DFT results

SnBi2Te4 (No. 166), temperature: 600, bands: hse06, doping: 20 by r2SCAN's bands fitted to HSE06's (with spin-orbit coupling) -> band gap of the bands used, in HSE06 with spin-orbit coupling, negative for an overlap 0.00 eV
diaspore-type ScO2H, temperature: 300, bands: hse06, doping: 19 by r2SCAN's bands fitted to HSE06's (with spin-orbit coupling) -> band gap of the bands used, in HSE06 with spin-orbit coupling, negative for an overlap 6.54 eV
Cu2Sr4O7 (No. 14), temperature: 600, bands: hse06, doping: 19 by r2SCAN's bands fitted to HSE06's (with spin-orbit coupling) -> band gap of the bands used, in HSE06 with spin-orbit coupling, negative for an overlap 2.21 eV
tetragonal LiBO2, temperature: 900, bands: hse06, doping: 19 by r2SCAN's bands fitted to HSE06's (with spin-orbit coupling) -> band gap of the bands used, in HSE06 with spin-orbit coupling, negative for an overlap 9.20 eV
CuBS2 (No. 122), temperature: 600, bands: hse06, doping: 21 by r2SCAN's bands fitted to HSE06's (with spin-orbit coupling) -> band gap of the bands used, in HSE06 with spin-orbit coupling, negative for an overlap 2.76 eV
TlBiSe2 (R-3m), temperature: 600, bands: hse06, doping: 19 by r2SCAN's bands fitted to HSE06's (with spin-orbit coupling) -> band gap of the bands used, in HSE06 with spin-orbit coupling, negative for an overlap 0.02 eV
Ga4SnSb2Se (I-42m), temperature: 600, bands: hse06, doping: 19 by r2SCAN's bands fitted to HSE06's (with spin-orbit coupling) -> band gap of the bands used, in HSE06 with spin-orbit coupling, negative for an overlap 0.58 eV
ZnSrBaP2 (No. 36), temperature: 900, bands: hse06, doping: 19 by r2SCAN's bands fitted to HSE06's (with spin-orbit coupling) -> band gap of the bands used, in HSE06 with spin-orbit coupling, negative for an overlap 1.28 eV
Be2CdSe3 (No. 36), temperature: 900, bands: hse06, doping: 20 by r2SCAN's bands fitted to HSE06's (with spin-orbit coupling) -> band gap of the bands used, in HSE06 with spin-orbit coupling, negative for an overlap 3.29 eV
HgP2 (P63/mmc) by r2SCAN's bands fitted to HSE06's (with spin-orbit coupling) -> band gap of the bands used, in HSE06 with spin-orbit coupling, negative for an overlap 0.35 eV
CaMgZnAs2 (P3m1), temperature: 900, bands: hse06, doping: 20 by r2SCAN's bands fitted to HSE06's (with spin-orbit coupling) -> band gap of the bands used, in HSE06 with spin-orbit coupling, negative for an overlap 1.50 eV
Si2TeSe2 (No. 9), temperature: 600, bands: hse06, doping: 19 by r2SCAN's bands fitted to HSE06's (with spin-orbit coupling) -> band gap of the bands used, in HSE06 with spin-orbit coupling, negative for an overlap 1.96 eV
Cu2BaO2 (No. 141), temperature: 300, bands: hse06, doping: 20 by r2SCAN's bands fitted to HSE06's (with spin-orbit coupling) -> band gap of the bands used, in HSE06 with spin-orbit coupling, negative for an overlap 2.70 eV
SnGeO3 (No. 148), temperature: 900, bands: hse06, doping: 21 by r2SCAN's bands fitted to HSE06's (with spin-orbit coupling) -> band gap of the bands used, in HSE06 with spin-orbit coupling, negative for an overlap 2.59 eV
MgSnP2 (I-42d), temperature: 300, bands: hse06, doping: 18 by r2SCAN's bands fitted to HSE06's (with spin-orbit coupling) -> band gap of the bands used, in HSE06 with spin-orbit coupling, negative for an overlap 2.14 eV
chalcopyrite AlCuTe2, temperature: 600, bands: hse06, doping: 19 by r2SCAN's bands fitted to HSE06's (with spin-orbit coupling) -> band gap of the bands used, in HSE06 with spin-orbit coupling, negative for an overlap 2.07 eV
Zn4P6S18 (No. 12), temperature: 900, bands: hse06, doping: 19 by r2SCAN's bands fitted to HSE06's (with spin-orbit coupling) -> band gap of the bands used, in HSE06 with spin-orbit coupling, negative for an overlap 2.77 eV
AlZn2CuTe4 (No. 121), temperature: 600, bands: hse06, doping: 20 by r2SCAN's bands fitted to HSE06's (with spin-orbit coupling) -> band gap of the bands used, in HSE06 with spin-orbit coupling, negative for an overlap 2.04 eV
AlS (No. 194), temperature: 600, bands: hse06, doping: 19 by r2SCAN's bands fitted to HSE06's (with spin-orbit coupling) -> band gap of the bands used, in HSE06 with spin-orbit coupling, negative for an overlap 2.10 eV
AlInCdTe4 (No. 82), temperature: 900, bands: hse06, doping: 19 by r2SCAN's bands fitted to HSE06's (with spin-orbit coupling) -> band gap of the bands used, in HSE06 with spin-orbit coupling, negative for an overlap 1.74 eV